First-principles data

V3Mo2Ru (Cmmm); DFT (r2SCAN); volume 14.0 Å³ per atom
Y3Te4 (C2/m); r²SCAN+rVV10; least plasma energy over polarisations 2.34 eV; ratio of the second-greatest to the greatest of the three principal plasma energies 0.95; share of sunlight that a flat surface absorbs 69 %; transmittance of daylight through a film 10 nm thick 63 %; plasmonic quality −ε1/ε2 at 633 nm 0.00; reflectance at 633 nm 23 %
AgZn2InTe4 (I-4), temperature: 300; r²SCAN+rVV10; lattice thermal conductivity along c at 300 K by the Boltzmann equation in r2SCAN 3.58 W/(m K); rise in the lattice thermal conductivity in r2SCAN with dispersion forces at 300 K with one isotope of each element 0.8 %
Bi2Ru2O7 (Fd-3m); DFT (r2SCAN); shear modulus 87 GPa; Young's modulus 226 GPa
AlSi3C3N (Pm); DFT (r2SCAN); energy of formation -0.57 eV per atom
SiTe (Cmc21); r²SCAN+rVV10; lattice thermal conductivity in r2SCAN with dispersion forces at 300 K in the best direction 13.9 W/(m K)
Mg3HgTe4 (P-43m); r²SCAN with spin-orbit coupling; valley splitting of the valence edge in r2SCAN 0.000 meV
CuGa3 (Immm); DFT (r2SCAN); plasma energy in r2SCAN 7.44 eV; resistivity at 300 K of a square wire 8 nm wide in r2SCAN 20.6 μΩ cm; phonon-limited resistivity at 77 K by Ziman's formula in r2SCAN 2.43 μΩ cm; Drude lifetime of the electrons at 300 K in r2SCAN 7.0 fs; rise of the phonon-limited resistivity with temperature at 300 K in r2SCAN 0.350 % per K; ratio of the highest to the lowest resistivity by direction in r2SCAN 1.51
MgTc (Pm-3m); r²SCAN+rVV10; plasma frequency along a 6.34 eV; plasma frequency along b 6.34 eV; plasma frequency along c 6.34 eV; highest plasma frequency of any direction 6.34 eV
Sc4Rh7Ge6 (Im-3m); DFT (r2SCAN); phonon-limited resistivity at 300 K along the best direction in r2SCAN, with any correction for spin-orbit coupling 42.02 μΩ cm
chalcopyrite MgSiAs2, temperature: 300, mass of: Mg, mass: 112.4; Boltzmann equation in r²SCAN+rVV10, with Mg's mass set to 112.4; share of the lattice thermal conductivity that is tunnelling between modes at 300 K by the Boltzmann equation in r2SCAN, with one element's mass changed 1.06 %; share of the heat-carrying phonons' scattering that is by four-phonon collisions at 300 K by the Boltzmann equation in r2SCAN, with one element's mass changed 8.9 %; free path beyond which half of the heat is carried at 300 K by the Boltzmann equation in r2SCAN, with one element's mass changed 225.8 nm; lattice thermal conductivity along a at 300 K by the Boltzmann equation in r2SCAN, with one element's mass changed 10.42 W/(m K); lattice thermal conductivity along b at 300 K by the Boltzmann equation in r2SCAN, with one element's mass changed 10.42 W/(m K); lattice thermal conductivity along c at 300 K by the Boltzmann equation in r2SCAN, with one element's mass changed 9.28 W/(m K)
Cu2GeSeS2 (Cc); DFT (r2SCAN); volume 19.3 Å³ per atom
Ba5In4Te4S7 (Imm2); the Bethe-Salpeter equation for an X-ray absorption spectrum (on r²SCAN's bands) (remark: at one of S's 4 sites); cross-section at the first peak of the S K edge by the Bethe-Salpeter equation 0.17 Mb
Co3(C2O4)(SeO3)2 (C2/m); r²SCAN+rVV10; shear modulus 31 GPa; Young's modulus 82 GPa
KNiSbO4 (C2); r²SCAN+U; net moment 0.00 μB per atom
BiTe (Fm-3m); r²SCAN+rVV10; plasma frequency along a 10.37 eV; plasma frequency along b 10.37 eV; plasma frequency along c 10.37 eV; highest plasma frequency of any direction 10.37 eV
ZnBeTe2 (P-4m2); G0W0@r²SCAN (with r²SCAN's spin-orbit coupling added); theoretical least direct gap by G0W0 with spin-orbit coupling 3.01 eV; theoretical excess of the least direct gap over the band gap by G0W0 with spin-orbit coupling 0.26 eV
Ga4SnSb2Te (I-42m); strained cells' stresses (r²SCAN+rVV10); longitudinal modulus, as AMSET was given it 93 GPa
HoHBr2 (P63/mmc); r²SCAN+rVV10; lattice thermal conductivity in its best direction at 300 K by the Boltzmann equation in r2SCAN 14.03 W/(m K)
ScZr5N4 (C2/m), (11-1) surface; DFT (r2SCAN); work function 2.94 eV
Sr2ZnS3 (Pnma); Boltzmann equation in r²SCAN+rVV10; share of the lattice thermal conductivity that is tunnelling between modes at 300 K by the Boltzmann equation in r2SCAN 8.08 %; ratio of the best direction's lattice thermal conductivity to the worst's at 300 K by the Boltzmann equation in r2SCAN 2.09; lattice thermal conductivity in its worst direction at 300 K by the Boltzmann equation in r2SCAN 1.71 W/(m K); mean width of the phonons, as a share of their frequency, at 300 K by the Boltzmann equation in r2SCAN 1.76 %; mean lattice thermal conductivity at 300 K by the Boltzmann equation in r2SCAN 2.44 W/(m K)
KScMo2O8 (P-3m1); DFT (r2SCAN); density 3.22 g/cm³; energy above competing phases -12 meV/atom; cohesive energy 5.82 eV/atom [expt.: density = 3.21 g/cm³ (X-ray density)]
B2 FeRh (Pm-3m), (110) surface; DFT (r2SCAN); surface energy 2.10 J/m²
Mn3Pd7 (C2/m); r²SCAN+rVV10; width of the hyperbolic range of photon energy 0.00 eV; chroma C* 4; lightness L* 80; redness a* -2; yellowness b* -3; least plasma energy over polarisations 2.65 eV